Q: What does r²SCAN+rVV10 give for Sr3Pt4Sb4 (Immm)?
A: The average QTAIM atomic volume of Sr is 19.2 Å^3, the average QTAIM atomic volume of Pt is 27.5 Å^3 and the average QTAIM atomic volume of Sb is 27.0 Å^3.

Q: What does r2SCAN meta-GGA give for monoclinic V4Ru3Pt2 (#12)?
A: The average QTAIM atomic volume of V is 9.6 Å^3, the average QTAIM atomic volume of Ru is 16.3 Å^3 and the average QTAIM atomic volume of Pt is 18.7 Å^3.

Task: estimate the r2SCAN meta-GGA result for tetragonal Fr2TlF5 (#123).
Answer: average QTAIM atomic volume of Fr 40.8 Å^3, average QTAIM atomic volume of Tl 14.6 Å^3 and average QTAIM atomic volume of F 17.2 Å^3

Task: estimate the r2SCAN meta-GGA result for Ti6RuSb2 (P-62m).
Answer: average QTAIM atomic volume of Ti 12.6 Å^3, average QTAIM atomic volume of Ru 26.7 Å^3 and average QTAIM atomic volume of Sb 29.3 Å^3

Q: What does r²SCAN+rVV10 give for rhombohedral PdN2O2 (#166)?
A: The average QTAIM atomic volume of Pd is 11.8 Å^3, the average QTAIM atomic volume of N is 14.8 Å^3 and the average QTAIM atomic volume of O is 12.3 Å^3.

Task: estimate the r2SCAN meta-GGA result for cubic Fe2VSi (#225).
Answer: average QTAIM atomic volume of Fe 11.4 Å^3, average QTAIM atomic volume of V 9.0 Å^3 and average QTAIM atomic volume of Si 12.6 Å^3

Q: What does r2SCAN meta-GGA give for orthorhombic Sc5Rh3 (#65)?
A: The average QTAIM atomic volume of Sc is 11.6 Å^3 and the average QTAIM atomic volume of Rh is 28.8 Å^3.

Q: What does r2SCAN meta-GGA give for monoclinic BaGeRuO5 (#15)?
A: The average QTAIM atomic volume of Ba is 22.5 Å^3, the average QTAIM atomic volume of Ge is 8.0 Å^3, the average QTAIM atomic volume of Ru is 11.1 Å^3 and the average QTAIM atomic volume of O is 13.6 Å^3.

Q: What does r2SCAN meta-GGA give for monoclinic ZrSn(PO4)2 (#12)?
A: The average QTAIM atomic volume of Zr is 10.0 Å^3, the average QTAIM atomic volume of Sn is 20.9 Å^3, the average QTAIM atomic volume of P is 2.8 Å^3 and the average QTAIM atomic volume of O is 16.1 Å^3.

Task: estimate the r²SCAN+rVV10 result for monoclinic LaIn2AlSe6 (#15).
Answer: average QTAIM atomic volume of La 22.2 Å^3, average QTAIM atomic volume of In 21.0 Å^3, average QTAIM atomic volume of Al 6.6 Å^3 and average QTAIM atomic volume of Se 35.3 Å^3

Task: estimate the r²SCAN+rVV10 result for Cs6H5I (C2/m).
Answer: average QTAIM atomic volume of Cs 43.2 Å^3, average QTAIM atomic volume of H 22.4 Å^3 and average QTAIM atomic volume of I 58.7 Å^3

Task: estimate the r2SCAN meta-GGA result for orthorhombic Ti3ZnAl2 (#65).
Answer: average QTAIM atomic volume of Ti 12.7 Å^3, average QTAIM atomic volume of Zn 19.9 Å^3 and average QTAIM atomic volume of Al 18.9 Å^3

Q: What does r²SCAN+rVV10 give for CsCdPuTe3 (Cmcm)?
A: The average QTAIM atomic volume of Cs is 39.6 Å^3, the average QTAIM atomic volume of Cd is 22.6 Å^3, the average QTAIM atomic volume of Pu is 23.2 Å^3 and the average QTAIM atomic volume of Te is 47.3 Å^3.

Q: What does r²SCAN+rVV10 give for NiTeSe (Cm)?
A: The average QTAIM atomic volume of Ni is 11.3 Å^3, the average QTAIM atomic volume of Te is 28.2 Å^3 and the average QTAIM atomic volume of Se is 23.6 Å^3.

Task: estimate the r2SCAN meta-GGA result for orthorhombic Sc2CuSi3 (#69).
Answer: average QTAIM atomic volume of Sc 11.4 Å^3, average QTAIM atomic volume of Cu 16.9 Å^3 and average QTAIM atomic volume of Si 19.6 Å^3

Task: estimate the r²SCAN+U result for Na2FeRuO6 (P21/c).
Answer: average QTAIM atomic volume of Na 7.6 Å^3, average QTAIM atomic volume of Fe 7.4 Å^3, average QTAIM atomic volume of Ru 8.8 Å^3 and average QTAIM atomic volume of O 12.6 Å^3

Task: estimate the r2SCAN meta-GGA result for NiCuAuZn (F-43m).
Answer: average QTAIM atomic volume of Ni 11.6 Å^3, average QTAIM atomic volume of Cu 11.2 Å^3, average QTAIM atomic volume of Au 18.3 Å^3 and average QTAIM atomic volume of Zn 11.6 Å^3

Q: What does r²SCAN+rVV10 give for AgBiTeSe (P63mc)?
A: The average QTAIM atomic volume of Ag is 24.8 Å^3, the average QTAIM atomic volume of Bi is 25.5 Å^3, the average QTAIM atomic volume of Te is 34.7 Å^3 and the average QTAIM atomic volume of Se is 34.5 Å^3.

Q: What does r2SCAN meta-GGA give for orthorhombic Ba2Al3Si (#25)?
A: The average QTAIM atomic volume of Ba is 30.1 Å^3, the average QTAIM atomic volume of Al is 26.2 Å^3 and the average QTAIM atomic volume of Si is 40.0 Å^3.

Task: estimate the r2SCAN meta-GGA result for orthorhombic Pd6Pt2Sb (#71).
Answer: average QTAIM atomic volume of Pd 15.5 Å^3, average QTAIM atomic volume of Pt 17.6 Å^3 and average QTAIM atomic volume of Sb 16.2 Å^3

Task: estimate the r²SCAN+U result for tetragonal CuHfF6 (#139).
Answer: average QTAIM atomic volume of Cu 8.7 Å^3, average QTAIM atomic volume of Hf 9.8 Å^3 and average QTAIM atomic volume of F 16.1 Å^3

Q: What does r2SCAN meta-GGA give for Na3Ca4(PO4)3(TeO3) (P63)?
A: The average QTAIM atomic volume of Na is 8.5 Å^3, the average QTAIM atomic volume of Ca is 12.0 Å^3, the average QTAIM atomic volume of P is 2.8 Å^3, the average QTAIM atomic volume of Te is 19.0 Å^3 and the average QTAIM atomic volume of O is 16.1 Å^3.

Q: What does r2SCAN meta-GGA give for tetragonal LiCdInF6 (#102)?
A: The average QTAIM atomic volume of Li is 3.2 Å^3, the average QTAIM atomic volume of Cd is 14.3 Å^3, the average QTAIM atomic volume of In is 11.3 Å^3 and the average QTAIM atomic volume of F is 15.1 Å^3.

Task: estimate the r2SCAN meta-GGA result for monoclinic MgAu6Ge2 (#12).
Answer: average QTAIM atomic volume of Mg 5.8 Å^3, average QTAIM atomic volume of Au 21.7 Å^3 and average QTAIM atomic volume of Ge 16.0 Å^3